* R3̄m Ca₂AsI(0001)/P6₃mc CdSe(0001)A interface: r²SCAN+rVV10 with HSE06 band edges valence band offset (Ca₂AsI relative to CdSe) 1.59 eV, conduction band offset (Ca₂AsI relative to CdSe) 2.24 eV
* I4̄2d ZnSnAs₂(110)/F4̄3m AlAs(110) interface: hybrid DFT (HSE06) (remark: not checked against measurements) valence band offset (ZnSnAs₂ relative to AlAs) 0.62 eV, conduction band offset (ZnSnAs₂ relative to AlAs) -0.70 eV
* F-43m AlAs(110) on I-42d CuGaSe2(110), fit 3: r²SCAN+rVV10 with HSE06 band edges (remark: this method missed its lab check) valence band offset (AlAs relative to CuGaSe₂) -0.09 eV, conduction band offset (AlAs relative to CuGaSe₂) 0.53 eV
* P2/c MgWO4(110) on P-4m2 InGaAs2(100) [zincblende (110)]: r²SCAN+rVV10 with HSE06 band edges valence band offset (MgWO₄ relative to InGaAs₂) -3.48 eV, conduction band offset (MgWO₄ relative to InGaAs₂) 0.77 eV
* Fm3̄m Li₂Te(110)/I4₁/a HfGeO₄(112) interface: r²SCAN+rVV10 with HSE06 band edges valence band offset (Li₂Te relative to HfGeO₄) 2.34 eV, conduction band offset (Li₂Te relative to HfGeO₄) -0.98 eV
* R3̄m RbSmS₂(0001)/P6̄m2 GaSe(0001) interface: r²SCAN+rVV10 with HSE06 band edges (remark: 4f levels left out) valence band offset (RbSmS₂ relative to GaSe) 1.24 eV, conduction band offset (RbSmS₂ relative to GaSe) 2.55 eV
* P-3m1 BaMg2As2(0001) on R-3 SbI3(0001): r²SCAN+rVV10 with HSE06 band edges valence band offset (BaMg₂As₂ relative to SbI₃) 2.12 eV, conduction band offset (BaMg₂As₂ relative to SbI₃) 1.51 eV
* I41/amd YPO4(110) on Pbcm CaNb2O4(010): r²SCAN+rVV10 with HSE06 band edges valence band offset (YPO₄ relative to CaNb₂O₄) -6.70 eV, conduction band offset (YPO₄ relative to CaNb₂O₄) -0.92 eV
* Ia3̄ Gd₂O₃(110)/Fm3̄m Cs₂ZrCl₆(110) interface: r²SCAN+rVV10 with HSE06 band edges (remark: 4f levels left out) valence band offset (Gd₂O₃ relative to Cs₂ZrCl₆) 1.91 eV, conduction band offset (Gd₂O₃ relative to Cs₂ZrCl₆) 2.38 eV
* Fm3̄m PbSe(110)/I4₁/amd ZrSiO₄(100) interface: r²SCAN+rVV10 with HSE06 band edges valence band offset (PbSe relative to ZrSiO₄) 3.80 eV
* I4mm Pb₂ZrTiO₆(100) [perovskite (110)]/Pnma LaLuO₃(100) interface: r²SCAN+rVV10 with HSE06 band edges valence band offset (Pb₂ZrTiO₆ relative to LaLuO₃) 0.66 eV
* Fm-3m SrO(100) on Ia-3 Mg3P2(100): r²SCAN+rVV10 with HSE06 band edges valence band offset (SrO relative to Mg₃P₂) -1.41 eV, conduction band offset (SrO relative to Mg₃P₂) 1.13 eV
* F4̄3m AlP(111)A/P3̄m1 Pr₂O₃(0001) interface: r²SCAN+rVV10 with HSE06 band edges (remark: 4f levels left out) valence band offset (AlP relative to Pr₂O₃) 2.49 eV, conduction band offset (AlP relative to Pr₂O₃) -0.44 eV
* R3m InSe(0001)/P3₁21 Te(101̄0) interface: r²SCAN+rVV10 with HSE06 band edges valence band offset (InSe relative to Te) -0.96 eV, conduction band offset (InSe relative to Te) -0.25 eV
* P4̄m2 CdZnTe₂(001) [zincblende (100)]/C2/c Li₃TaO₄(001) interface: r²SCAN+rVV10 with HSE06 band edges valence band offset (CdZnTe₂ relative to Li₃TaO₄) 3.38 eV, conduction band offset (CdZnTe₂ relative to Li₃TaO₄) -1.24 eV
* F4̄3m CdS(110)/F4̄3m InP(110) interface: hybrid DFT (HSE06) valence band offset (CdS relative to InP) -0.90 eV [lab value: the interface of InP with CdS: valence band offset 0.77 eV (InP's edge is the higher, (110) face, crystalline CdS on InP(110), photoemission)]